Computed values

Task: estimate the r2SCAN ΔSCF on r2SCAN+rVV10 geometries result for a Si atom (in C4H11O3Si; bonded to 3 O, and to 2 O of the surface) of the adsorbed product of the step O-Si(OEt)3* + H2O → O-Si(OH)(OEt)2* + EtOH (earlier: Si(OEt)4 binds at O-H and loses OEt as EtOH) on hydroxylated monoclinic HfO2(-111) surface (2.3 terminal OH/nm², 2.3 bridging OH/nm²) (coverage 0.76 × 10¹⁴ cm⁻²) (remark: not checked against measurements; the product may have lower forms).
Answer: core-level Si 2p3/2 binding-energy shift (relative to Si bonded to 4 O in gaseous Si(OEt)4) -0.25 eV, initial-state part of the Si 2p3/2 shift (relative to Si bonded to 4 O in gaseous Si(OEt)4) 1.03 eV and final-state (screening) part of the Si 2p3/2 shift (relative to Si bonded to 4 O in gaseous Si(OEt)4) -1.28 eV